DFT results

crystal & system & theory & remark & result \\
\hline
gas-phase reaction Ru(C6H6) + Si(NH2)4 → RuH(NHSi(NH2)3)(C6H6) & second reactant: a molecular model of an amino group; surface modeled: silicon nitride & PBE0-D3(BJ)//ωB97X-D3(BJ) (ωB97X-V for some structures) & not checked against measurements; another of the model's groups binds in the highest saddle, which may lie too low & activation enthalpy at 298 K relative to the separated reactants on the triplet surface 1.7 kJ/mol \\
the gas-phase reaction B(nBu)Cl2 → BHCl2 + C4H8 & C4H8: 1-butene & ωB97M-V//PBE0-D3(BJ) & this method missed its lab check & single-step enthalpy barrier at 298 K 151.7 kJ/mol; one-step Gibbs energy of the transition state relative to the reactants at 298 K and 1 bar 155 kJ/mol; one-step Gibbs energy of the transition state relative to the reactants at 500 K and 1 bar 157 kJ/mol; one-step Gibbs energy of the transition state relative to the reactants at 700 K and 1 bar 159 kJ/mol \\
gas-phase reaction Si(CH3)3(OCH3) + Si(OH)2(OSiH3)2 → Si(CH3)3(OSi(OH)(OSiH3)2) + CH3OH & second reactant: a molecular model of a geminal silanol; surface modeled: silica & ωB97M-V//ωB97X-D3(BJ) & not checked against measurements & enthalpy of the singlet transition state relative to the separated reactants at 298 K 88.9 kJ/mol \\
gas-phase protolytic ligand exchange between TaF$_5$ and HN(CH$_3$)$_2$ forming Ta(N(CH$_3$)$_2$)F$_4$ and HF & - & PBE0-D3(BJ)//ωB97X-D3(BJ) & the same calculation in ωB97M-V missed its lab check on activation energies; the saddle lies below the separated products & enthalpy of the singlet transition state relative to the separated reactants at 298 K 40.7 kJ/mol \\
gas-phase reaction Ir(MeCp)(cod) → IrH(cod) + cyclo[C(CH2)CHCHCHCH] & cod: 1,5-cyclooctadiene & r2SCAN-D4//PBE0-D3(BJ) & the same calculation in ωB97M-V missed its lab check on main-group barriers; the saddle lies below the separated products & single-step activation enthalpy at 298 K 295.9 kJ/mol \\
the gas-phase silylation MoOCl4 + SiH4 → MoO(SiH3)Cl3 + HCl & - & PW6B95-D3(BJ)//ωB97X-D3(BJ) (ωB97X-V for some structures) & not checked against measurements & enthalpy of the singlet transition state relative to the separated reactants at 298 K 111.0 kJ/mol \\
gas-phase reaction Bi(NEt2)3 + NH3 → Bi(NH2)(NEt2)2 + HNEt2 & - & ωB97M(2)//PBE0-D3(BJ) & not checked against measurements; the barrier from the reactants' complex may be much higher & enthalpy of activation at 298 K (one step, relative to separated reactants) 59.3 kJ/mol \\
the gas-phase addition MoOF4 + N2H4 → Mo(NH2NH)(OH)F4 & - & ωB97M-V//ωB97X-D3(BJ) & not checked against measurements & enthalpy of the singlet transition state relative to the separated reactants at 298 K 63.1 kJ/mol \\
the gas-phase reaction IrCl3 + NH3 → IrCl2(NH2) + HCl & - & ωB97M-V//PBE0-D3(BJ) & not checked against measurements; the products need a change of spin; the barrier from the reactants' complex may be much higher & enthalpy of activation at 298 K (one step, relative to separated reactants) 2.8 kJ/mol; activation Gibbs energy ΔG‡ at 298 K and 1 bar for a single step, with separated reactants as the zero of energy 45 kJ/mol; activation Gibbs energy ΔG‡ at 500 K and 1 bar for a single step, with separated reactants as the zero of energy 74 kJ/mol; activation Gibbs energy ΔG‡ at 700 K and 1 bar for a single step, with separated reactants as the zero of energy 102 kJ/mol \\
the gas-phase reaction IrCl(CO)2 + H2 → IrH(CO)2 + HCl & - & ωB97M(2)//PBE0-D3(BJ) & not checked against measurements; the saddle lies below the separated products; oxidative addition wasn't searched & enthalpy of activation at 298 K (one step, relative to separated reactants) 35.7 kJ/mol \\
gas-phase reaction Ti(C5Me5)(OtBu)3 → Ti(C5Me5)(OH)(OtBu)2 + Me2C=CH2 & - & ωB97M-V//PBE0-D3(BJ) & not checked against measurements & single-step enthalpy barrier at 298 K 230.6 kJ/mol; one-step Gibbs energy of the transition state relative to the reactants at 298 K and 1 bar 230 kJ/mol; one-step Gibbs energy of the transition state relative to the reactants at 500 K and 1 bar 229 kJ/mol; one-step Gibbs energy of the transition state relative to the reactants at 700 K and 1 bar 228 kJ/mol \\
gas-phase reaction HfCp2(NMe2)2 → HfCp2H(NMe2) + MeN=CH2 & - & CCSD(T)//PBE0-D3(BJ) & not checked against measurements & single-step enthalpy barrier at 298 K 217.4 kJ/mol \\
gas-phase reaction Zn(iPr)2 → ZnH(iPr) + propene & - & r2SCAN-D4//PBE0-D3(BJ) & not checked against measurements & single-step enthalpy barrier at 298 K 167.1 kJ/mol \\
gas-phase conversion of (C5H5)Ni(allyl) to (C5H5)NiH by Si$_2$H$_6$ with release of CH$_2$CHCH$_2$SiH$_2$SiH$_3$ & - & ωB97M-V//ωB97X-D3(BJ) & not checked against measurements; the saddle lies below the separated products; part of the path wasn't followed, so the barrier may be higher & enthalpy of the singlet transition state relative to the separated reactants at 298 K 89.9 kJ/mol \\
gas-phase reaction ZnH(OiPr) → Zn + iPrOH & - & ωB97M(2)//PBE0-D3(BJ) & not checked against measurements & single-step enthalpy barrier at 298 K 271.3 kJ/mol \\
gas-phase reaction Zr(N(CH3)2)4 + SiH(NH2)3 → ZrH(N(CH3)2)3 + Si(NH2)3(N(CH3)2) & second reactant: a molecular model of a hydride on nitride; surface modeled: silicon nitride & PBE0-D3(BJ)//ωB97X-D3(BJ) & not checked against measurements; the saddle lies below the separated products; another of the model's groups binds in the highest saddle, which may lie too low & enthalpy of the singlet transition state relative to the separated reactants at 298 K -40.8 kJ/mol \\
gas-phase reaction ReF6 + H2O → ReF5(OH) + HF & - & ωB97M-V//PBE0-D3(BJ) & not checked against measurements; spin-orbit coupling is treated only roughly; the barrier from the reactants' complex may be much higher & enthalpy of activation at 298 K (one step, relative to separated reactants) 62.1 kJ/mol; activation Gibbs energy ΔG‡ at 298 K and 1 bar for a single step, with separated reactants as the zero of energy 106 kJ/mol; activation Gibbs energy ΔG‡ at 500 K and 1 bar for a single step, with separated reactants as the zero of energy 137 kJ/mol; activation Gibbs energy ΔG‡ at 700 K and 1 bar for a single step, with separated reactants as the zero of energy 167 kJ/mol \\
gas-phase reaction Al(N(CH3)2)(C2H5)2 → AlH(N(CH3)2)(C2H5) + C2H4 & - & RPBE//PBE0-D3(BJ) & the same calculation in ωB97M-V missed its lab check on main-group barriers & single-step activation enthalpy at 298 K 144.5 kJ/mol \\
gas-phase reaction Hf(CH3O)3Cp + cyclo[CH2SiH2CH2SiH2] → Hf(CH2SiH2CH2SiH2OCH3)(CH3O)2Cp & second reactant: a molecular model of a carbosilane ring of two Si; surface modeled: a low-k organosilicate & r2SCAN-D4//ωB97X-D3(BJ) & not checked against measurements & enthalpy of the singlet transition state relative to the separated reactants at 298 K 43.5 kJ/mol \\
gas-phase metathesis of TiCl$_4$ with SiH$_3$N(CH$_3$)$_2$ to form Ti(N(CH$_3$)$_2$)Cl$_3$ and SiH$_3$Cl & - & CCSD(T)//ωB97X-D3(BJ) & not checked against measurements; its basis overbinds saddles with such heavy atoms, so the barrier is probably too low & enthalpy of the singlet transition state relative to the separated reactants at 298 K 30.9 kJ/mol \\
the gas-phase oxidative addition IrCp(CO) + CH3OH → IrH(CH3O)Cp(CO) & - & PW6B95-D3(BJ)//ωB97X-D3(BJ) & the same calculation in ωB97M-V missed its lab check on activation energies; strong spin-orbit coupling is left out & enthalpy of the singlet transition state relative to the separated reactants at 298 K -36.8 kJ/mol \\
gas-phase reaction ZrBr4 + H2S → ZrBr3(SH) + HBr & - & PBE0-D3(BJ) & not checked against measurements; the saddle lies below the separated products; the barrier from the reactants' complex may be much higher & enthalpy of activation at 298 K (one step, relative to separated reactants) 52.4 kJ/mol; activation entropy ΔS‡ at 298 K and 1 bar, elementary step, referenced to the isolated reactants -131 J/(mol K) \\
gas-phase reaction Ru(Me-amd)2 + H2O → Ru(OH)(Me-amd) + HMe-amd & Me-amd: N,N'-dimethylacetamidinato & r2SCAN-D4//PBE0-D3(BJ) & not checked against measurements; the saddle lies below the separated products; the barrier from the reactants' complex may be much higher & enthalpy of activation at 298 K (one step, relative to separated reactants) 10.1 kJ/mol \\
gas-phase reaction Hf(OEt)4 → HfH(OEt)3 + MeCHO & - & CCSD(T)//ωB97M-V & not checked against measurements; the saddle lies below the separated products & single-step enthalpy barrier at 298 K 210.7 kJ/mol \\
the gas-phase reaction SiH2(NEt2)2 + HF → SiH2F(NEt2) + HNEt2 & - & ωB97M-V//PBE0-D3(BJ) & not checked against measurements; the barrier from the reactants' complex may be much higher & enthalpy of activation at 298 K (one step, relative to separated reactants) 4.6 kJ/mol; activation Gibbs energy ΔG‡ at 298 K and 1 bar for a single step, with separated reactants as the zero of energy 52 kJ/mol; activation Gibbs energy ΔG‡ at 500 K and 1 bar for a single step, with separated reactants as the zero of energy 84 kJ/mol; activation Gibbs energy ΔG‡ at 700 K and 1 bar for a single step, with separated reactants as the zero of energy 117 kJ/mol \\
gas-phase reaction TiCp(NMe2)3 + H2O → Ti(NMe2)3(OH) + CpH & - & PBE0-D3(BJ) & not checked against measurements; the barrier from the reactants' complex may be much higher & enthalpy of activation at 298 K (one step, relative to separated reactants) 78.3 kJ/mol; activation entropy ΔS‡ at 298 K and 1 bar, elementary step, referenced to the isolated reactants -151 J/(mol K) \\
gas-phase reaction Hf(N(CH3)2)3Cp + SiH3NHSiH3 → Hf(N(SiH3)2)(N(CH3)2)3 + CpH & second reactant: a molecular model of an imide bridge; surface modeled: silicon nitride & PBE0-D3(BJ)//ωB97X-D3(BJ) & not checked against measurements & enthalpy of the singlet transition state relative to the separated reactants at 298 K 84.0 kJ/mol \\
gas-phase reaction Al(N(CH3)2)Br2 → AlHBr2 + CH3NCH2 & - & ωB97M(2)//PBE0-D3(BJ) & the same calculation in ωB97M-V missed its lab check on main-group barriers; the saddle lies below the separated products & single-step activation enthalpy at 298 K 168.8 kJ/mol \\
gas-phase reaction Ni(CH2CHCH2)2 → Ni + CH2CHCH2CH2CHCH2 & - & ωB97M(2)//PBE0-D3(BJ) & the same calculation in ωB97M-V missed its lab check on main-group barriers; the saddle lies below the separated products; the products need a change of spin & single-step activation enthalpy at 298 K 106.1 kJ/mol \\
the gas-phase reaction SiHMe3 + NH3 → SiMe3(NH2) + H2 & - & ωB97M-V//PBE0-D3(BJ) & not checked against measurements; the barrier from the reactants' complex may be much higher & enthalpy of activation at 298 K (one step, relative to separated reactants) 172.9 kJ/mol; activation Gibbs energy ΔG‡ at 298 K and 1 bar for a single step, with separated reactants as the zero of energy 216 kJ/mol; activation Gibbs energy ΔG‡ at 500 K and 1 bar for a single step, with separated reactants as the zero of energy 246 kJ/mol; activation Gibbs energy ΔG‡ at 700 K and 1 bar for a single step, with separated reactants as the zero of energy 275 kJ/mol \\
gas-phase reaction In(OiPr)3 + NH3 → In(NH2)(OiPr)2 + iPrOH & - & ωB97M(2)//PBE0-D3(BJ) & not checked against measurements; the saddle lies below the separated products; the reactants first form a complex; the barrier from the reactants' complex may be much higher & enthalpy of activation at 298 K (one step, relative to separated reactants) -33.1 kJ/mol \\
the gas-phase silylation IrH(CO)4 + SiH4 → Ir(SiH3)(CO)4 + H2 & - & CCSD(T)//ωB97X-D3(BJ) & not checked against measurements; its basis overbinds saddles with such heavy atoms, so the barrier is probably too low & enthalpy of the singlet transition state relative to the separated reactants at 298 K 240.7 kJ/mol \\